Formula & Space group & Theory & Volume [Å^3/atom] \\
\hline
orthorhombic Al$_{6}$Pt$_{3}$Nb$_{2}$Ta & Cmmm & HSE & 15.5 \\
rhombohedral Sc$_{3}$YC$_{2}$ & R-3m & HSE & 19.0 \\
PbHgS2 & Pmc21 & HSE & 30.3 \\
CoPtNi & Imm2 & OFR2 & 12.2 \\